First-principles data

Formula  Method  Remark  C-N distance in the transition state (breaking bond) [Å]  Magnitude of the transition state's imaginary frequency (rigid slab) [cm-1]  Net Bader charge on the adsorbate in the transition state [e]  Zero-point correction to the forward barrier [eV]
the reaction CH2NH2* → CH2* + NH2* on Ru(10-11)  rev-vdW-DF2  -  1.89  555  -0.37  -0.12
splitting of CH₃NH* into co-products CH₃* and NH* on the (111) face of molybdenum  rev-vdW-DF2  -  2.02  504  -0.85  -0.16
*CH₃NCH → *CH₃N + *CH on the Si-terminated (101̄2) facet of NbSi₂  rev-vdW-DF2  -  2.11  456  -2.04  -0.09
dissociation of adsorbed HCN into adsorbed CH and N on Cu(111)  rev-vdW-DF2  -  2.20  184  -1.20  -0.05
CH₃CH(CH₃)NC(CH₃)NC(CH₂)CH₃(ads) → CH₃CH(CH₃)NC(CH₃)N(ads) + CH₃CCH₂(ads) on Al-terminated theta-CuAl₂(001)  rev-vdW-DF2  -  2.08  311  -2.51  -0.06
splitting of CH₃C(CH₃)NCCH* into CH₃C(CH₃)N* + CHC* on the mixed cobalt/silicon-terminated CoSi(100) surface  rev-vdW-DF2  the barrier may be too low, as DFT didn't follow the whole path  2.17  50  -2.02  -0.09
splitting of CH₂NH* into CH₂* and NH* on the tetragonal MoSi₂(112) surface with silicon as the outermost layer  rev-vdW-DF2  the surface itself rearranges  2.31  298  -1.94  -0.11
*CHNH₂ → *NH₂ + *CH on the Si-terminated (110) facet of Mo₃Si  rev-vdW-DF2  -  1.93  403  -1.15  -0.10